Simulation summary

Ti2TaNbBi2 [P4mm], 1 + 1 superlattice; WC (remark: doubtful: the average over energy may be far from the value at the Fermi level itself, and can even change the other way); average DOS within approximately ±0.4 eV of the Fermi level 0.734 states/eV per atom
Ti4GeBCP [P-6m2], 2 + 2 superlattice; DFT (LDA); average DOS within approximately ±0.4 eV of the Fermi level 0.461 states/eV per atom